Calculated properties

* BaCu2Ga2 (space group I4/mmm, no. 139), (112) surface: r2SCAN electron work function 3.02 eV
* BiMgSe4Y4 (space group I4/m, no. 87), (001) surface: r²SCAN+rVV10 electron work function 2.71 eV
* H3Rh (space group Cmcm, no. 63), (010) surface: r²SCAN+rVV10 electron work function 5.36 eV
* BTa2W2 (space group Cmcm, no. 63), (101) surface: r2SCAN electron work function 4.75 eV
* O5Pd2Tl2 (space group P42/mmc, no. 131), (100) surface: r2SCAN electron work function 5.76 eV
* Ca3OSb (space group Pm-3m, no. 221), (110) surface: r2SCAN electron work function 3.03 eV
* TiNbB4 (space group P6/mmm), (10-13) surface: PBEsol electron work function 4.22 eV
* GeIn3O6 (space group Ia-3, no. 206), (100) surface: r2SCAN electron work function 4.64 eV
* AlIr2Sc (space group Fm-3m, no. 225), (331) surface: PBEsol electron work function 4.02 eV
* In2Mg2PdRh (space group P-4m2, no. 115), (100) surface: r2SCAN electron work function 3.84 eV
* ReW (space group P4/nmm, no. 129), (114) surface: r2SCAN electron work function 4.56 eV
* Ti3Ge (space group Cmcm), (001) surface: r2SCAN electron work function 4.08 eV